Computed values

crystal	theory	result
CuBr:Li (N_Li = 10^18 cm⁻³, T$_{growth}$ = 150 °C, anion share = 1)	VASP (PBEsol with hybrid band edges)	common logarithm of the number of holes per cubic centimeter 15.38; acceptor binding energy 0.238 eV; compensating charge density (log10 of the value in cm⁻³) 18.91; supersaturation of the dopant -0.329 eV
solid solution of 15 mol% GaP in GaAs, Mg-doped at a level of 10^19.24 cm⁻³, grown under hydrogen (10^−2 bar, 1000 °C, anion share 0.8) and thermally annealed at 500 °C	our DFT code (r2SCAN)	common logarithm of the number of holes per cubic centimeter 19.23; acceptor binding energy 0.0235 eV; supersaturation of the dopant -0.339 eV
GaAs with 10% GaP, doped with 10^20.1 cm⁻³ C, grown at 1000 °C with anion share 0.6	VASP (PBEsol with hybrid band edges)	common logarithm of the number of holes per cubic centimeter 18.70; supersaturation of the dopant 1.58 eV
CuGaSe$_{2}$-based alloy (CuInSe$_{2}$ fraction: 50%, dopant: Li, doping level: 10^15/cm³, growth temp.: 350 °C, anion share: 1, Cu share: 0.8)	VASP (PBEsol with hybrid band edges)	common logarithm of the number of holes per cubic centimeter 16.23; compensating charge density (log10 of the value in cm⁻³) 19.37; supersaturation of the dopant -0.825 eV
ZnTe, doped with 10^17.5 cm⁻³ Sb and 10^17.5 cm⁻³ S, grown at 700 °C with anion share 0.5	VASP (PBEsol)	common logarithm of the number of holes per cubic centimeter 18.00; acceptor binding energy 0.0632 eV; supersaturation of the dopant -0.318 eV
ZnTe:P (N_P = 10^18 cm⁻³, T$_{growth}$ = 900 °C, anion share = 0.6)	VASP (PBEsol with hybrid band edges)	common logarithm of the number of holes per cubic centimeter 17.87; acceptor binding energy 0.0447 eV; compensating charge density (log10 of the value in cm⁻³) 14.24; supersaturation of the dopant -0.395 eV
germanium (dopant: gallium, concentration: 10^19.9 atoms/cm³, growth temperature: 600 °C)	VASP (PBEsol with hybrid band edges)	common logarithm of the number of holes per cubic centimeter 19.90
4H-SiC, doped with 10^19.65 cm⁻³ Al, grown at 1750 °C with anion share 0.8	HSE06 defect energies in mass action	common logarithm of the number of holes per cubic centimeter 18.48; compensating charge density (log10 of the value in cm⁻³) 16.33; supersaturation of the dopant -0.0274 eV